Crystal, Case, Theory, Remark, "ΔEB(Ga 1s, initial state) with respect to the pristine-film Ga average [eV]", "Initial-state contribution to the Ga 1s binding energy shift, referenced to the same atom with no defect present [eV]"
glassy InGaZnO4, "Ga atom (bonded to 5 O; 3.66 Å from the defect) at interstitial H (charge +1; as a hydroxyl; nearest metals Ga at 2.3 Å, Zn at 2.6 Å, In at 2.8 Å, In at 2.9 Å and In at 3.0 Å)", r2SCAN, "not checked against measurements; a learned potential made the glass; includes a lasting rearrangement of the glass; without the cell's charged background, about 0.2 eV higher per unit of positive charge; with the core hole its sign may differ", -0.08, -0.16
glassy Ga2O3, "Ga atom (bonded to 4 O; 3.65 Å from the defect) at interstitial H (charge +1; as a hydroxyl; nearest metals Ga at 2.4 Å, Ga at 2.5 Å, Ga at 3.0 Å, Ga at 3.3 Å and Ga at 3.4 Å)", r2SCAN, "not checked against measurements; a learned potential made the glass; without the cell's charged background, about 0.2 eV higher per unit of positive charge; with the core hole its sign may differ", 0.22, 0.01